Simulation summary

## Mo substituting for Cu at the Σ5 (210)[001] symmetric tilt grain boundary in fcc Cu, one Mo atom per 0.14 nm² of boundary, pulled along its normal at 0 K with the lateral lattice held, 30-site bicrystal 3.6 Å across at its narrowest with boundaries 12 Å apart, strain counted from the clean bicrystal's length, tension positive
RPBE results
normal stress (at 18% strain): 15.3 GPa
normal stress (at 21% strain): 16.0 GPa
normal stress (at 24% strain): 16.4 GPa
normal stress (at 27% strain): 16.6 GPa
normal stress (at 27.75% strain): 16.7 GPa
normal stress (at 28.5% strain): 16.6 GPa